[hybrid DFT (HSE06)] c-silicon, pair made of oxygen at an interstitial site and a substitutional selenium impurity, lowest-energy configuration for each charge state: trap level Et − Ev (2+/1+) = 0.58 eV, pressure dependence of the (+2/+1) level above EV, d(ET − EV)/dP = -3 meV/GPa, shift per unit pressure of the (+2/+1) trap depth measured from the conduction band edge, EC − ET = -15 meV/GPa
[DFT (r2SCAN)] Si2N2O (Cmc21), C on N's site next to N on O's site, in its lowest form at each charge (remark: its two charges lie on unlike sites or axes; not checked against measurements): trap level Et − Ev (0/1-) = 1.39 eV, pressure dependence of the (0/-1) level above EV, d(ET − EV)/dP = 59 meV/GPa, shift per unit pressure of the (0/-1) trap depth measured from the conduction band edge, EC − ET = 8 meV/GPa
[rev-vdW-DF2] Mg_BV_N centre in freestanding single-layer hexagonal BN (remark: such values missed their lab check): trap level Et − Ev (1+/0) = -0.40 eV, (+1/0) charge transition level relative to the vacuum level = -6.38 eV, trap level Et − Ev (0/1-) = 3.59 eV, (0/-1) charge transition level relative to the vacuum level = -2.38 eV
[HISS] anatase titanium dioxide (#141), aluminum substituting for titanium, N↑ − N↓ equivalent to 2 μB at q = +1 and 1 μB at q = 0 (remark: the same atoms are lower as another defect; the host itself traps this carrier about as well; this method missed its lab check): trap level Et − Ev (1+/0) = 1.21 eV, trap depth Ec − Et (1+/0) = 3.26 eV
[DFT (r2SCAN)] ordered Hf0.5Zr0.5O2 (#7), pair made of yttrium substituting for hafnium and aluminum substituting for zirconium, ordered alloy, lowest-energy configuration for each charge state (remark: its two charges lie on unlike sites or axes; not checked against measurements): trap level Et − Ev (0/2-) = 0.62 eV, pressure dependence of the (0/-2) level above EV, d(ET − EV)/dP = -4 meV/GPa, shift per unit pressure of the (0/-2) trap depth measured from the conduction band edge, EC − ET = 17 meV/GPa
[DD-RSH-CAM] ordered Mg0.25Zn0.75Se (#215), tungsten at an interstitial site, alloy with an ordered atomic arrangement (remark: a lower state may be missing; spin-orbit coupling matters here, and is left out; less sure for a partly filled d or f shell; this method missed its lab check): trap level Et − Ev (0/1-) = 3.23 eV, trap depth Ec − Et (0/1-) = 0.14 eV
[DFT (r2SCAN)] oxygen interstitial (O_i) in amorphous In-Ga oxide with In:Ga = 3:1, at a site where it relaxes in charge state 0 to a peroxide ion, with O–In bonds of 2.09 and 2.23 Å on one O and 2.20 and 2.22 Å on the other (remark: a learned potential made the glass; not checked against measurements, and a related check on crystals missed; one site in one model): trap level Et − Ev (0/2-) = 0.74 eV
[DFT (r2SCAN)] hafnium silicate (#141), pair made of nitrogen substituting for oxygen and nitrogen substituting for oxygen, lowest-energy configuration for each charge state (remark: the pair may not be bound; its two charges lie on unlike sites or axes; not checked against measurements): trap level Et − Ev (0/2-) = 2.52 eV, pressure dependence of the (0/-2) level above EV, d(ET − EV)/dP = 17 meV/GPa, shift per unit pressure of the (0/-2) trap depth measured from the conduction band edge, EC − ET = 8 meV/GPa